Calculated properties

r²SCAN predicts that Y2Ti3O9 [Cc] has a volumetric mass density of 4.60 g/cm^3, a formation energy with respect to competing phases of 27 meV per atom and an atomisation energy per atom of 6.98 eV atom⁻¹.